First-principles data

trigonal BeTe (space group P-3m1)
functional: MACE-MPA-0+D3(BJ) (machine-learned potential)
V/N: 23.5 Å³ per atom

ZrAl2 (space group P6/mmm)
functional: SCAN
density of states within about 0.2 eV of the Fermi energy: 0.368 states/eV per atom
Fermi velocity averaged over the Fermi surface: 6.631 10⁵ m/s

tetragonal Ga<sub>2</sub>Al<sub>3</sub>P<sub>5</sub> (space group I-4m2), 3 GPa
functional: DFT (PBEsol)
unit cell dimension a: 3.819 Å
c: 26.98 Å
crystallographic density D<sub>x</sub>: 3.167 g/cm3
avg. NN distance r<sub>NN</sub>: 2.337 Å
mean Ga-site bond distance (CN = 4): 2.334 Å

monoclinic CsC<sub>2</sub>O<sub>2</sub> (space group C2/m), ε = +2.4% along [010], all other strain components zero
functional: DFT (r2SCAN)
avg. NN distance r<sub>NN</sub>: 1.623 Å
minimum distance from Cs to its nearest neighbors: 3.103 Å
maximum first-shell Cs–neighbour separation r<sub>max</sub>: 3.206 Å

scheelite-type BaWO<sub>4</sub>, +3.6% shear, axes [110] and [001]
functional: r2SCAN+rVV10
strain energy: 1.985 meV atom⁻¹
shear stress: 1.065 GPa

trigonal Ni<sub>3</sub>AuSn<sub>2</sub> (space group P-3m1)
functional: DFT (PBEsol)
remark: without LO-TO splitting
highest Γ-point phonon frequency: 221 cm⁻¹

rhombohedral BaPbSe<sub>2</sub> (space group R-3m)
functional: GLLB-SC
harmonic mean of the directional hole effective masses: 0.443 m0

tetragonal CuHg<sub>2</sub>GaTe<sub>4</sub> (space group I-4)
functional: PET-OMat-S (machine-learned potential)
lowest Γ-point phonon frequency excluding acoustic modes (imaginary reported as negative): 27.19 cm⁻¹
mean κ<sub>lat</sub> (T = 300 K): 1.293 W/m·K
lattice thermal conductivity κ<sub>⊥</sub> (normal to c) at 300 K: 1.308 W/m·K
lattice contribution to the c-axis thermal conductivity at 300 K: 1.262 W/m·K
orientation-averaged phonon thermal conductivity at 300 K for isotopically pure material: 1.297 W/m·K

orthorhombic WTi<sub>2</sub>Si<sub>6</sub> (space group C222)
functional: DFT (r2SCAN)
remark: without LO-TO splitting
highest Γ-point phonon frequency: 422 cm⁻¹

tetragonal Na<sub>3</sub>AuI<sub>2</sub> (space group I4/mmm)
functional: hybrid DFT (HSE06)
V/N: 32.4 Å³ per atom

orthorhombic Zr<sub>2</sub>Zn<sub>2</sub>AlIn<sub>3</sub> (space group Fmmm)
functional: hybrid DFT (HSE06)
incompressibility: 97 GPa

monoclinic Mg<sub>4</sub>SSe<sub>3</sub> (space group Cm)
functional: evGW0@r2SCAN
calculated energy gap: 4.70 eV